Computed values

Compound & Space group & System & Functional & Remark & Result \\
\hline
orthorhombic SrYAuSe3 & Cmcm & - & GGA-PBEsol & doubtful & average high-frequency dielectric constant 8.828; directionally averaged long-wavelength refractive index 2.971 \\
orthorhombic V2Al & Cmcm & at p = 6 GPa & r²SCAN & - & minimum optical phonon frequency ω_min at the Γ point (imaginary modes negative) 170.0 cm⁻¹ \\